Computed values

DyB2C2 (space group #127) by DFT-r2SCAN => C_abs/V of a small sphere in water (400–700 nm) 25 μm²/μm³, C_abs/V of a small sphere in water (700–1350 nm) 15 μm²/μm³
TbPdBi (space group F-43m) by r²SCAN+rVV10 => m_e* (DOS) 2.3 m0, CB effective density of states at 300 K 9e+19 cm⁻³, energy of the next conduction band above the lowest one 1.07 eV, effective mass of holes 0.20 m0, hole density-of-states effective mass 0.59 m0, N_V (300 K) 1.1e+19 cm⁻³
Cu4Au4Ge (space group #139) by DFT-r2SCAN => imaginary part of the interband dielectric function at 3 eV 7.8, imaginary part of the interband dielectric function at 5 eV 5.1
RbKPaO4 (space group #107) by DFT-r2SCAN => local magnetic moment on Pa 0.11 μ_B
Mg4IrCu2 (space group #166) by DFT-r2SCAN => electronic density of states at the Fermi level N(E_F) 0.41 per eV per atom
TaNbNiPt (space group #99) by DFT-r2SCAN => Ta 5d PDOS at E_F (states/eV/Ta atom) 0.47, Nb 4d PDOS at E_F (states/eV/Nb atom) 0.61, Ni 3d PDOS at E_F (states/eV/Ni atom) 0.27, Pt 5d PDOS at E_F (states/eV/Pt atom) 0.17
BaEuAg2 (space group Pmn21) by DFT-r2SCAN => magnetic moment per atom 1.9 μB/atom
SrPdZn3 (space group Cmcm) by DFT-r2SCAN => electronic density of states at the Fermi level N(E_F) 0.42 per eV per atom
ZrGeTe3 (space group #62) by r²SCAN+rVV10 => normalized first moment of the occupied Te 5s projected density of states about the VBM -11.24 eV, Te 5p electron count per atom (filled states) 4.3, normalized first moment of the occupied Te 5p projected density of states about the VBM -2.78 eV
CdAt2 (space group #164) by r²SCAN+rVV10 => distance between the nearest cadmium and astatine atoms 3.08 Å
Cr4Ga2CN (space group #164) by DFT-r2SCAN => B_0 143 GPa
MgInNpCl6 (space group #163) by r²SCAN+rVV10 shifted to the HSE06 gap => refractive index at 589 nm (E ⊥ c) 1.80, n (E ∥ c, λ = 589 nm) 1.77
ordered MgTe0.25Se0.5S0.25 (space group #115) by GW (G₀W₀@r²SCAN) => computed band gap E_g 3.8 eV
La2Pd4Ge3Sb (space group #115) by DFT-r2SCAN => spectral width of the hyperbolic regime 0.00 eV, average imaginary part of the interband relative permittivity (800–2500 nm) 30
TlMnCrCl6 (space group #149) by r²SCAN+U+rVV10 => Curie–Weiss temperature 10 K
La2Co5Zn5 (space group #47) by DFT-r2SCAN => ħω_p 2.41 eV, RMS Fermi velocity 2.57 ×10⁵ m/s, product of resistivity and mean free path 23.9 ×10⁻¹⁶ Ω m², lowest free-carrier plasma energy 1.90 eV, maximum Drude plasma frequency 3.03 eV, ρ × λ (best axis) 14.7 ×10⁻¹⁶ Ω m²